{"formula": "LiSe", "sg": "Immm", "xc": "mBEEF", "remark": "doubtful: it includes the strain energy of another functional's geometry", "heat of formation [eV atom⁻¹]": -0.95}
{"formula": "Ga2CO", "sg": "#166", "xc": "optB86b-vdW", "remark": "doubtful: it includes the strain energy of another functional's geometry", "heat of formation [eV atom⁻¹]": -0.45}
{"formula": "AgCr4NiS8", "sg": "F-43m", "xc": "LDA", "remark": "doubtful: it includes the strain energy of another functional's geometry", "heat of formation [eV atom⁻¹]": -0.64}
{"formula": "ordered K0.5Na0.5ZnSb", "sg": "#164", "xc": "MS2", "remark": "doubtful: it includes the strain energy of another functional's geometry", "heat of formation [eV atom⁻¹]": -0.32}
{"formula": "Mo2Ge", "sg": "#129", "xc": "vdW-DF2", "heat of formation [eV atom⁻¹]": 0.20}
{"formula": "CuMgZnAlS4", "sg": "#82", "xc": "LDA", "heat of formation [eV atom⁻¹]": -1.06}
{"formula": "NbWMo4", "sg": "#65", "xc": "HSE06", "heat of formation [eV atom⁻¹]": -0.08}
{"formula": "In2Ga4PAs5", "sg": "#25", "xc": "PBEsol", "heat of formation [eV atom⁻¹]": -0.27}
{"formula": "Ti3Si", "sg": "#223", "xc": "HSE06", "heat of formation [eV atom⁻¹]": -0.42}
{"formula": "Mn3Al2Sn", "sg": "P-3m1", "xc": "r²SCAN", "heat of formation [eV atom⁻¹]": -0.06}
{"formula": "ordered Hg0.5Zn0.5O", "sg": "#160", "xc": "r²SCAN", "heat of formation [eV atom⁻¹]": -0.87}
{"formula": "Sn4S5", "sg": "#87", "xc": "mBEEF", "heat of formation [eV atom⁻¹]": -0.31}
{"formula": "BaSrPdMg", "sg": "#160", "xc": "HSE06", "heat of formation [eV atom⁻¹]": -0.42}
{"formula": "RbMgAsBr5Cl", "sg": "#1", "xc": "BEEF-vdW", "heat of formation [eV atom⁻¹]": -1.31}
{"formula": "Cu2Sn", "sg": "P-3m1", "xc": "HSE06", "heat of formation [eV atom⁻¹]": 0.10}
{"formula": "SnBiSe3", "sg": "R-3", "xc": "HSE06+D3(BJ)", "heat of formation [eV atom⁻¹]": -0.36}
{"formula": "Sr3MgO", "sg": "Pm-3m", "xc": "vdW-DF", "heat of formation [eV atom⁻¹]": -1.28}
{"formula": "In2SnSe4", "sg": "C2/m", "xc": "r²SCAN", "heat of formation [eV atom⁻¹]": -0.58}
{"formula": "Cs2NaTa3O9", "sg": "P-3m1", "xc": "r²SCAN", "heat of formation [eV atom⁻¹]": -2.69}
{"formula": "Ba2CoSbO6", "sg": "#225", "xc": "r²SCAN", "remark": "not the ground state", "heat of formation [eV atom⁻¹]": -2.16}
{"formula": "ZrVNbN3", "sg": "#156", "xc": "optB88-vdW", "remark": "doubtful: it includes the strain energy of another functional's geometry", "heat of formation [eV atom⁻¹]": -1.39}
{"formula": "Sr3La3AlGa2Si3", "sg": "#5", "xc": "mBEEF", "remark": "doubtful: it includes the strain energy of another functional's geometry", "heat of formation [eV atom⁻¹]": -0.55}
{"formula": "Hf3NbC4", "sg": "#47", "xc": "PBEsol", "heat of formation [eV atom⁻¹]": -0.95}
{"formula": "Ir5Co3", "sg": "#123", "xc": "SevenNet-l3i5 (machine-learned potential)", "heat of formation [eV atom⁻¹]": 0.00}